Calculated properties

Sn4HfS4Se6 in P3m1 was studied in r2SCAN0, where its calculated direct band gap equals 2.712 eV.
Within r2SCAN, cubic perovskite FeCaO$_{3}$ (at the lattice parameters of SrFeO$_{3}$) is found to have a lowest zone-center optical phonon frequency (negative if imaginary) of 61.49 1/cm.
InCd$_{2}$AuSe$_{4}$ in Cm was studied in HISS, where its calculated direct band gap equals 0.693 eV.
Within MACE-MPA-0 (machine-learned potential), Pb$_{4}$RbCs$_{3}$I$_{12}$ in Pm is found to have a compression modulus of 10 GPa.